{"compound": "VW2MoS8", "space_group": "No. 156", "method": "LDA", "magnetization M [μ_B/atom]": 0.0}